formula & case & theory & remark & frequency of resonant phonon scattering [THz] \\
\hline
4H-silicon carbide & Zr$_\text{C}$, 4H, Zr_C(k), q = +2, Zr atom relaxed off-site & HSE06 (partly with r2SCAN force constants) + T-matrix & not checked against measurements; the defect's scattering is probably a little low; a weak resonance can come from the cell's size; from a small supercell, whose images affect the defect strongly & 2.8 \\